Calculated properties

crystal	space group	case	method	remark	result
monoclinic InGa2BAs4(010) slab	Cm, no. 8	3.9 Å film	HSE06 hybrid DFT	-	surface energy σ 0.38 J/m2
Mg3Zn2CdS3Se3	Cm	-	PET-OMAD-S (machine-learned potential)	-	transverse acoustic velocity vT in polycrystalline form 2.208 km/s; θD^el 258.4 K
SnSb2Te4	R-3m	Ge substituting for Te (3-fold site), 1 in 16	HSE06 hybrid DFT	doubtful: it includes the strain energy of another functional's geometry	substitutional energy 1.32 eV
Hf5Mn4Ru	P4/mmm	(110) surface, 4.4 Å film	MACE-MPA-0 (machine-learned potential)	-	surface energy σ 1.85 J/m2
tetragonal DyAgTe2(001) slab	P-42_1m, no. 113	4.7 Å film	r2SCAN meta-GGA	doubtful: the cell isn't fully relaxed	E_vac − E_CBM 5.63 eV
elpasolite-type K2LiFeF6	Fm-3m, no. 225	Br replacing F, 1 in 24	r2SCAN+rVV10	-	substitutional energy 3.76 eV
PdAu3In3Sn3	P3m1	neutral Au vacancy (next to 1 Au, 1 In and 6 Sn), 30-atom cell	SCAN+rVV10	-	N(E) within ~0.4 eV of EF 0.337 states/eV per atom
orthorhombic La3FeC3(001) slab	Cmcm, no. 63	8.2 Å film	r2SCAN meta-GGA	-	net magnetic moment μ 0.29 μB per atom
trigonal Sn3Ge4C	P3m1, no. 156	-	HISS	-	calculated band-gap energy 0.00 eV
rhombohedral SrCa8Pd6(0001) slab	R-3, no. 148	12.0 Å film	SCAN+rVV10	-	calculated band-gap energy 0.00 eV
Ti2GaC MAX phase	-	B replacing C, 1 in 8	vdW-DF3-opt1	-	substitutional energy 1.56 eV
Ir3Co4Ag	P2/m	Mn substituting for Co (site 1 of 3), 1 in 16	DFT (PBEsol)	-	cell parameter a 4.517 Å; unit-cell parameter b 5.305 Å; unit-cell parameter c 4.522 Å; doped-site bond distance d_avg, averaged over the 12 nearest neighbours 2.650 Å; change in cell volume per atom 0.324 %
GaAl3P3As	P3m1	(11-20) surface, 7.8 Å film	HSE06 hybrid DFT	-	surface energy σ 0.79 J/m2
orthorhombic ScTaO4 (scandium orthotantalate)	Pmn2_1, no. 31	(100) face, 7.8 Å film	HSE06 hybrid DFT	-	mean NN distance 1.878 Å; extent of the slab's atomic coordinates along the surface normal 6.296 Å; shortest interatomic distance 1.825 Å
Au2Sn	I4/mmm	(101) surface, 13.6 Å film	r2SCAN+SOC	doubtful: it includes the strain energy of another functional's geometry	surface energy σ 0.58 J/m2
RhCo2Al4	R-3m	-	vdW-DF	-	N(E) within ~0.2 eV of EF 0.606 states/eV per atom